Computed values

Calculations on substitutional Ca on the Mg site (next to 3 Ni and 5 Rh) in rhombohedral Mg4Rh3Ni (R-3m, no. 166) (substitution level 1/16) with rev-vdW-DF2 yield a DOS within ~0.4 eV of EF of 0.690 states/eV per atom.
Calculations on substitutional Al on the Ta site in hexagonal TaB2 (25% Al substitution) with AM05 yield a DOS within ~0.4 eV of EF of 0.277 states/eV per atom.
Calculations on a neutral Se-on-W antisite (site 1 of 3) in W3ReS4Se4 (Pmm2) (24-atom cell) with r2SCAN+rVV10 yield a DOS within ~0.4 eV of EF of 0.375 states/eV per atom, a spin polarization near the Fermi level of 3.52 %, a net spin magnetization integrated over the cell of 0.556 μ_B and a largest single-site spin moment (m_max) of 0.263 μ_B.
Calculations on a neutral missing vanadium atom (site 1 of 2) in orthorhombic RbVSe2 (Fddd, no. 70) (32-atom supercell) with DFT-PBEsol yield a DOS within ~0.4 eV of EF of 0.429 states/eV per atom, a spin polarization near the Fermi level of -18.40 %, a net spin magnetization integrated over the cell of 2.975 μ_B and a largest single-site spin moment (m_max) of 0.745 μ_B.
With DFT-r2SCAN, we obtain for hexagonal TiNbMo2N4 (P-6m2, no. 187) a DOS within ~0.4 eV of EF of 0.376 states/eV per atom.
With BEEF-vdW, we obtain for substitutional Ir on the Co site in full-Heusler MnCo2Al (substitution level 1/16) a DOS within ~0.4 eV of EF of 0.747 states/eV per atom, a spin polarization near the Fermi level of 50.74 %, a net spin magnetization integrated over the cell of 32.38 μ_B and a largest single-site spin moment (m_max) of 2.760 μ_B.
Calculations on substitutional Cu on the Co site in hexagonal Zr5CoPb3 (P63/mcm, no. 193) (substitution level 1/4) with DFT-r2SCAN yield a DOS within ~0.4 eV of EF of 0.826 states/eV per atom.
With HSE12, we obtain for orthorhombic Li5AgCu (Imm2, no. 44) a DOS within ~0.4 eV of EF of 0.301 states/eV per atom.
With DFT-PBEsol, we obtain for substitutional Zn on the Au site in tetragonal Sc3CoAu2 (P4/mmm, no. 123) (5.56% Zn substitution) a DOS within ~0.4 eV of EF of 0.758 states/eV per atom, a spin polarization near the Fermi level of 4.21 % and a largest single-site spin moment (m_max) of 0.710 μ_B.
With HISS, we obtain for substitutional Ta on the Zr site in tetragonal Zr4NbGa3 (I4/mcm, no. 140) (6.25% Ta substitution) a DOS within ~0.4 eV of EF of 0.706 states/eV per atom.
Calculations on tetragonal Ba2Sr2Cu (P4/mmm, no. 123) with HSE12s yield a DOS within ~0.4 eV of EF of 0.983 states/eV per atom.
Calculations on Co substituting for Pt in MnPt2Sn4 (R-3m) (1 in 8) with DFT (LDA) yield a DOS within ~0.4 eV of EF of 0.454 states/eV per atom, a spin polarization near the Fermi level of -18.00 %, a net spin magnetization integrated over the cell of 13.83 μ_B and a largest single-site spin moment (m_max) of 3.398 μ_B.
Calculations on a neutral Nb-on-Pb antisite in tetragonal Pb2HfNbO6 (I4mm, no. 107) (30-atom supercell) with DFT (LDA) yield a DOS within ~0.4 eV of EF of 0.305 states/eV per atom.
With DFT-HSE06, we obtain for Cd substituting for In (11-fold site) in Cu2In3 (P-3m1) (1 in 18) a DOS within ~0.4 eV of EF of 0.292 states/eV per atom.
With DFT-r2SCAN, we obtain for monoclinic Sc5C (C2/m, no. 12) a DOS within ~0.4 eV of EF of 1.177 states/eV per atom.
Calculations on substitutional Mn on the Fe site (next to 8 Fe) in cubic Fe5Si3 (Im-3m, no. 229) (10% Mn substitution) with DFT-HSE06 yield a DOS within ~0.4 eV of EF of 0.172 states/eV per atom, a spin polarization near the Fermi level of 99.59 %, a net spin magnetization integrated over the cell of 7 μ_B and a largest single-site spin moment (m_max) of 3.376 μ_B.
Calculations on Pd with LAK yield a DOS within ~0.4 eV of EF of 1.893 states/eV per atom.
With rVV10, we obtain for a neutral missing S atom (site 3 of 3) in triclinic Hf4S3Se3Te2 (P1, no. 1) (24-atom supercell) (remark: doubtful: it relaxed to a cell whose proportions differ from the given one's by over 8%) a DOS within ~0.4 eV of EF of 0.388 states/eV per atom.
With DFT-r2SCAN, we obtain for a neutral missing Ag atom in tetragonal Sc2AgAl2 (P4/mbm, no. 127) (30-atom supercell) a DOS within ~0.4 eV of EF of 0.658 states/eV per atom.
With DFT-PBEsol, we obtain for orthorhombic MnPt4Co2Ni2 (Immm, no. 71) a DOS within ~0.4 eV of EF of 1.140 states/eV per atom, a spin polarization near the Fermi level of -26.11 %, a largest single-site spin moment (m_max) of 3.205 μ_B and a mixing energy relative to MnPt4Ni4 and MnPt4Co4 in the I4/mmm structure of -7.531 meV atom⁻¹.
With DFT-PBEsol, we obtain for TaNb2Mo5 (I4/mmm) a DOS within ~0.4 eV of EF of 0.567 states/eV per atom.
With DFT-PBEsol, we obtain for substitutional Zn on the Pt site in skutterudite ThPt4Ge12 (substitution level 1/8) a DOS within ~0.4 eV of EF of 0.390 states/eV per atom.
Calculations on monoclinic Fe6IrAl (C2/m, no. 12) with DFT-HSE06 yield a DOS within ~0.4 eV of EF of 0.250 states/eV per atom, a spin polarization near the Fermi level of 2.70 % and a largest single-site spin moment (m_max) of 3.295 μ_B.
Calculations on monoclinic Y3Pt8Cu (Cm, no. 8) with MS-PBEl yield a DOS within ~0.4 eV of EF of 0.567 states/eV per atom.